Computed values

crystal & symmetry & system & method & remark & result \\
\hline
WZr$_2$Hf$_2$C$_5$ & R3m, no. 160 & - & GGA-PBEsol & - & D(E) averaged from about 0.4 eV below to about 0.4 eV above E$_F$ 0.229 states/eV per atom \\
Mn$_3$Ta$_2$Ge & R-3m, no. 166 & Hf replacing Ta (Hf$_{\mathrm{Ta}}$), 1-in-8 replacement & r²SCAN & - & D(E) averaged from about 0.4 eV below to about 0.4 eV above E$_F$ 0.695 states/eV per atom; spin polarization near the Fermi level -1.27 %; net spin magnetization integrated over the cell 20.05 μB; largest local spin magnetic moment μ$_{spin}$ 2.245 μB \\
CuFeSb & R3m & Zn substituting for Cu (8-fold site), 1 in 8 & WC & - & D(E) averaged from about 0.4 eV below to about 0.4 eV above E$_F$ 0.637 states/eV per atom; spin polarization near the Fermi level -16.48 %; net spin magnetization integrated over the cell 16.96 μB; largest local spin magnetic moment μ$_{spin}$ 2.562 μB \\
Al$_4$Ga$_3$CuBa$_2$ & P-4m2, no. 115 & - & r²SCAN & - & D(E) averaged from about 0.4 eV below to about 0.4 eV above E$_F$ 0.337 states/eV per atom \\
Al$_3$CuZr$_3$Si$_2$ & P31m, no. 157 & In replacing Al (In$_{\mathrm{Al}}$), 1-in-9 replacement & HSEsol & - & D(E) averaged from about 0.4 eV below to about 0.4 eV above E$_F$ 0.280 states/eV per atom \\
HfTiCN & P4mm, no. 99 & B replacing C (B$_{\mathrm{C}}$) (site 1 of 3), 1-in-12 replacement & HSE & - & D(E) averaged from about 0.4 eV below to about 0.4 eV above E$_F$ 0.219 states/eV per atom \\
MoTiZr$_2$C$_4$ & P-1, no. 2 & P replacing C (P$_{\mathrm{C}}$) (next to 2 Mo, 1 Ti and 3 Zr), 1-in-16 replacement & GGA-PBEsol & - & D(E) averaged from about 0.4 eV below to about 0.4 eV above E$_F$ 0.326 states/eV per atom \\
Al$_2$PdPtBa & Cmme, no. 67 & Rb replacing Ba (Rb$_{\mathrm{Ba}}$), 1-in-6 replacement & HISS & - & D(E) averaged from about 0.4 eV below to about 0.4 eV above E$_F$ 0.449 states/eV per atom \\
ZnNi$_2$Y & Pmma, no. 51 & Pd replacing Ni (Pd$_{\mathrm{Ni}}$) (11-fold site), 6.25% Pd-doped & GGA-PBEsol & - & D(E) averaged from about 0.4 eV below to about 0.4 eV above E$_F$ 0.696 states/eV per atom \\
In$_2$AuTi & P4/mmm, no. 123 & Ag replacing In (Ag$_{\mathrm{In}}$), 1-in-16 replacement & r2SCAN+SOC & - & D(E) averaged from about 0.4 eV below to about 0.4 eV above E$_F$ 0.560 states/eV per atom \\
IrRu$_5$ & P-62m, no. 189 & neutral antisite Ru on the Ir sublattice (Ru$_{\mathrm{Ir}}$), supercell size: 36 atoms & r²SCAN & - & D(E) averaged from about 0.4 eV below to about 0.4 eV above E$_F$ 0.783 states/eV per atom \\
Cr$_{23}$C$_6$ & Fm-3m, no. 225 & Rh replacing Cr (Rh$_{\mathrm{Cr}}$) (3-fold site), 1-in-23 replacement & MS0 & - & D(E) averaged from about 0.4 eV below to about 0.4 eV above E$_F$ 0.779 states/eV per atom \\
IrCr$_3$ & Pm-3n, no. 223 & Mg replacing Ir (Mg$_{\mathrm{Ir}}$), 12.5% Mg-doped & HSE & - & D(E) averaged from about 0.4 eV below to about 0.4 eV above E$_F$ 0.707 states/eV per atom \\
Cu$_4$ZrMg$_3$ & R-3m, no. 166 & neutral antisite Zr on the Mg sublattice (Zr$_{\mathrm{Mg}}$) (14-fold site), supercell size: 32 atoms & r2SCAN+SOC & - & D(E) averaged from about 0.4 eV below to about 0.4 eV above E$_F$ 0.454 states/eV per atom \\
In$_{12}$La$_3$Ca & P4/mmm, no. 123 & - & SOGGA & - & D(E) averaged from about 0.4 eV below to about 0.4 eV above E$_F$ 0.517 states/eV per atom \\
In$_2$Zn$_3$Ge$_3$N$_8$ & Cmm2, no. 35 & neutral In vacancy (V$_{\mathrm{In}}$) (site 2 of 2), supercell size: 32 atoms & LDA & - & D(E) averaged from about 0.4 eV below to about 0.4 eV above E$_F$ 0.237 states/eV per atom \\
NbMo$_2$VO$_8$ & Cmmm, no. 65 & - & GGA-PBEsol & not the ground state & D(E) averaged from about 0.4 eV below to about 0.4 eV above E$_F$ 0.422 states/eV per atom; spin polarization near the Fermi level 3.99 %; largest local spin magnetic moment μ$_{spin}$ 0.804 μB \\
Ni$_3$Zr$_2$ & Cmce, no. 64 & - & N12 & - & D(E) averaged from about 0.4 eV below to about 0.4 eV above E$_F$ 1.014 states/eV per atom \\
Zr6CoIn2 & P-62m & Ta substituting for Zr (13-fold site), 1 in 18 & optB88-vdW & - & D(E) averaged from about 0.4 eV below to about 0.4 eV above E$_F$ 1.139 states/eV per atom \\
hexagonal tungsten mononitride & P-6m2, no. 187 & - & vdW-DF3-opt1 & - & D(E) averaged from about 0.4 eV below to about 0.4 eV above E$_F$ 0.519 states/eV per atom \\
Ni$_2$Fe$_4$Pd & P-1, no. 2 & - & GGA-PBEsol & - & D(E) averaged from about 0.4 eV below to about 0.4 eV above E$_F$ 1.004 states/eV per atom; spin polarization near the Fermi level -43.87 %; largest local spin magnetic moment μ$_{spin}$ 2.664 μB \\
4Ha-tantalum diselenide & - & - & rVV10 & - & D(E) averaged from about 0.4 eV below to about 0.4 eV above E$_F$ 0.692 states/eV per atom \\
Pt$_3$NaO$_4$ & Pm-3n, no. 223 & C replacing O (C$_{\mathrm{O}}$), 1-in-16 replacement & GGA-PBEsol & - & D(E) averaged from about 0.4 eV below to about 0.4 eV above E$_F$ 0.245 states/eV per atom \\
Al$_3$IrY$_2$ & P6$_3$/mmc, no. 194 & - & optB88-vdW & - & D(E) averaged from about 0.4 eV below to about 0.4 eV above E$_F$ 0.582 states/eV per atom \\
Si$_6$CSn$_4$Ge & P1, no. 1 & - & GGA-PBEsol & - & D(E) averaged from about 0.4 eV below to about 0.4 eV above E$_F$ 0.111 states/eV per atom \\
SnPbS$_2$ & P3m1, no. 156 & - & r2SCAN+rVV10 & - & D(E) averaged from about 0.4 eV below to about 0.4 eV above E$_F$ 0.034 states/eV per atom \\
Ir$_3$Ru & P4/mmm, no. 123 & Pd replacing Ir (Pd$_{\mathrm{Ir}}$) (next to 8 Ir and 4 Ru), 1-in-24 replacement & HSE & - & D(E) averaged from about 0.4 eV below to about 0.4 eV above E$_F$ 0.717 states/eV per atom \\
AuPd$_2$Si$_4$ & R-3m, no. 166 & Al replacing Si (Al$_{\mathrm{Si}}$) (7-fold site), 1-in-28 replacement & AM05 & - & D(E) averaged from about 0.4 eV below to about 0.4 eV above E$_F$ 0.318 states/eV per atom \\
GaAu$_2$Ba$_5$ & I4/mcm, no. 140 & neutral antisite Au on the Ga sublattice (Au$_{\mathrm{Ga}}$), supercell size: 32 atoms & HSE & - & D(E) averaged from about 0.4 eV below to about 0.4 eV above E$_F$ 0.804 states/eV per atom \\
Zn$_8$RuMg$_3$ & P3m1, no. 156 & - & HSE & - & D(E) averaged from about 0.4 eV below to about 0.4 eV above E$_F$ 0.208 states/eV per atom \\
Ca3Ag2Al7 & R-3m & neutral C interstitial, 48-atom cell & HSE & - & D(E) averaged from about 0.4 eV below to about 0.4 eV above E$_F$ 0.308 states/eV per atom \\
Si$_7$C$_3$Ge$_4$ & Cm, no. 8 & neutral Si vacancy (V$_{\mathrm{Si}}$) (site 7 of 7), supercell size: 42 atoms & GGA-PBEsol & - & D(E) averaged from about 0.4 eV below to about 0.4 eV above E$_F$ 0.175 states/eV per atom \\